Calculations on HfSn4S8Se2 (C2/m) (+3% biaxial strain in the (001) plane, other dimensions held) with rev-vdW-DF2 yield a calculated bandgap of 0.40 eV.

Calculations on ScSbTe (P4/nmm) with hybrid DFT (HSE06) yield a calculated bandgap of 0.00 eV.

Calculations on SrTlO6I (P312) (-2% uniaxial strain along [1-100]) with DFT (r2SCAN) yield a V/N of 15.3 Å³ per atom.

With SevenNet-l3i5 (machine-learned potential), we obtain for Co4N (Pm-3m) (-1% uniaxial strain parallel to [001]) a V/N of 10.3 Å³ per atom.

Calculations on Pb2SnTiO6 (R3m) with DFT-PBEsol yield a directionally averaged hole effective mass (harmonic mean) of 0.737 m₀ and a ΔE (vs. Fm-3m phase) of -9.93 meV atom⁻¹.

Calculations on ordered GeTe0.5S1.5 (C2) with HSE06+BSE yield an E_B of the lowest-lying direct exciton of 0.377 eV.

Calculations on a sheet of BiSbTe3 (+2% uniaxial strain along a shortest lattice vector) with DFT-PBEsol yield a calculated direct band gap of 0.909 eV.

With hybrid DFT (HSE06), we obtain for TlSbSeTe (R3m) a calculated direct band gap of 0.442 eV and a directionally averaged hole effective mass (harmonic mean) of 0.184 m₀.

With DFT-PBEsol, we obtain for Ca4Al4P4CN3 (I4mm) a ΔE_f of -0.48 eV/atom.

With DFT-PBEsol, we obtain for MoGa2SbO8 (Cmmm) (remark: not the ground state) a V/N of 10.7 Å³ per atom.

Calculations on Ba2In7Sn (P-4m2) with optPBE-vdW yield a ΔE_f of -0.37 eV/atom.

Calculations on CsInI3 (R-3) (-1.5% biaxial strain in the (0001) plane) with DFT-PBEsol yield a calculated bandgap of 0.00 eV.

Calculations on CaLuSi2 (Amm2) with hybrid DFT (HSE06) yield a calculated bandgap of 0.00 eV.

With DFT (LDA), we obtain for Cu2GaAlSe4 (Aem2) a calculated bandgap of 0.00 eV. As measured, CuAl0.5Ga0.5Se2 (alloy) has a band gap of 2.21 eV (single crystal, 10 K, from A exciton series, wavelength-modulated reflectivity).

With PET-OMat-S (machine-learned potential), we obtain for Sc2Fe9Ga (P4/mmm) a lowest zone-center optical phonon frequency (negative if imaginary) of 54.75 cm^-1.

With LAK, we obtain for CaAg2O4 (I4_1/a) (remark: doubtful: it includes the strain energy of another functional's geometry) a ΔE_f of -1.18 eV/atom.